According to rVV10, a sheet of CoC4N2H4Cl2 [Cmmm] (3 layers) (remark: doubtful) has an E_vac − E_CBM of 4.3 eV. According to PBEsol, an ordered PbSe0.5Te0.5(010) slab [C2/m] (d_slab = 17.8 Å) has an E_vac − E_CBM of 4.1 eV. At the LDA level, a sheet of Sn2S3 [P21/m] (1 layer) shows an E_vac − E_CBM of 4.9 eV. As measured, Sn2S3 (Pnma) has an electron affinity of 3.56 eV (single crystal, 300 K, XPS and IPES). At the LDA level, an ordered In0.8Al0.2P0.2As0.8(100) slab [I-4m2] (d_slab = 8.4 Å) shows an E_vac − E_CBM of 4.3 eV. According to HSE06, a (010) film of Ca2PbSnO6 (about 12 Å thick (on the ordered crystal's own axes)) has an E_vac − E_CBM of 5.0 eV. At the r2SCAN level, the (11-20) surface of delafossite CuAlO2 [R-3m] (5.7 Å film) shows an E_vac − E_CBM of 2.8 eV. At the r2SCAN level, a thin (101)-oriented layer of CaBaAsF (thickness ≈ 8 Å, indices referred to the ordered cell, Zn substituted for the outermost Ca) shows an E_vac − E_CBM of 2.9 eV. According to HSE06, a PdRb2I6(101) slab [I4/m] (d_slab = 12.7 Å) has an E_vac − E_CBM of 5.0 eV. According to r2SCAN, the (11-20) surface of Ga5N2PAs2 [R3m] (3.6 Å film) has an E_vac − E_CBM of 3.4 eV. At the PBEsol level, an Ag2GeTe3(010) slab [Cmc21] (d_slab = 11.4 Å) shows an E_vac − E_CBM of 4.7 eV. According to HSE06, an ordered In0.75Ga0.25P0.25As0.75(010) slab [Cm] (d_slab = 6.3 Å) has an E_vac − E_CBM of 4.4 eV. According to HSE06+D3, a sheet of ZrS2 [R-3m] (2 layers) has an E_vac − E_CBM of 5.2 eV.